| Compound | Space group | Theory | ρ [g/cc] | Mean nearest-neighbor separation [Å] | Lattice constant a [Å] | b [Å] | Unit cell dimension c [Å] | Average nearest-neighbor distance around C (CN = 6) [Å] |
|---|---|---|---|---|---|---|---|---|
| Zr4CN2O | Cmmm | r²SCAN | 7.064 | 2.273 | 6.545 | 9.261 | 3.265 | 2.241 |